DFT results

gas-phase dissociative electron attachment e⁻ + InH(OiPr) → In(OiPr)⁻ + H by PBE0-D3(BJ)//ωB97X-D3(BJ) (remark: not checked against measurements) → thermochemical reaction threshold ΔE(0 K) 0.61 eV
OH-terminated amorphous HfO$_{2}$ (6.7 OH nm⁻²), reaction Hf(NMe2)4 → HfC8H24N4(H)* (in which the surface's O-H bond parts, with what it took from the surface in brackets; Hf(NMe2)4 = tetrakis(dimethylamido)hafnium) at a full inhibitor layer of 1,3-dimethylimidazol-2-ylidene (bound by IMe + H* → C5H9N2*; 0.8 per nm²), 1.19 nm² cell by HSE06-D3(BJ)//r²SCAN+rVV10 (remark: not checked against measurements; crowded by its periodic images; one patch of a glass that a learned potential made) → activation barrier from the adsorbed state 0.71 eV
clean Ru(0001), band of the antisymmetric Ru-N stretch of NH2 bonded to two Ru (one mode per cell) at the reacting site after the step NH3 → NH2* + H* (NH3 dissociates at a bond to H), 1.0 nm² cell by rev-vdW-DF2 (remark: such values missed their lab check in r2SCAN+rVV10; the product may have lower forms) → harmonic frequency ω 342 1/cm
bismuth adatom on free-standing monolayer hexagonal BN by rev-vdW-DF2 (remark: not checked against measurements) → binding energy of the free neutral atom to the sheet (positive if bound) 0.18 eV